Calculated properties

r²SCAN predicts that monoclinic ClFOSr2 (space group C2/m, No. 12) has a formation enthalpy of -3.3 eV/atom. r2SCAN+rVV10 predicts that monoclinic Rb2S4SmTm (space group P2/m, No. 10) has a formation enthalpy of -2.2 eV/atom. r²SCAN predicts that tetragonal HgLiO4P (space group I-4, No. 82) has a formation enthalpy of -1.9 eV/atom. r²SCAN gives orthorhombic ordered Ta0.25Nb0.75Ir (space group Pmma, No. 51) a formation enthalpy of -0.6 eV/atom. r²SCAN predicts that orthorhombic CrPd4Pt3 (space group Immm, No. 71) has a formation enthalpy of -0.2 eV/atom. r²SCAN gives monoclinic PdPt5Y4 (space group C2/m, No. 12) a formation enthalpy of -1.2 eV/atom. r²SCAN gives hexagonal FeLa3S7Si (space group P63, No. 173) a formation enthalpy of -1.8 eV/atom. r²SCAN predicts that orthorhombic Ag5BiS4 (space group Immm, No. 71) has a formation enthalpy of -0.1 eV/atom. r²SCAN gives cubic Ga6Mg22Sr (space group Fm-3m, No. 225) a formation enthalpy of -0.1 eV/atom. r2SCAN+rVV10 gives triclinic CH7N7O4 (space group P-1, No. 2) a formation enthalpy of -0.2 eV/atom. r2SCAN+rVV10 gives Ba2ZnCoO2Te2 (space group P3m1) a formation enthalpy of -1.7 eV/atom. r²SCAN predicts that tetragonal Pt4RuTa5 (space group P4/mmm, No. 123) has a formation enthalpy of -0.6 eV/atom. r2SCAN+U predicts that Cu2Mn2O7 (space group C2/c) has a formation enthalpy of -1.1 eV/atom. r2SCAN+rVV10 predicts that triclinic C11H11F3N2O4S (space group P-1, No. 2) has a formation enthalpy of -0.5 eV/atom. r²SCAN predicts that orthorhombic La3Si2Zn (space group Pnma, No. 62) has a formation enthalpy of -0.7 eV/atom. r2SCAN+rVV10 gives Na3Tl3MgCl8 (space group R-3m) a formation enthalpy of -1.8 eV/atom.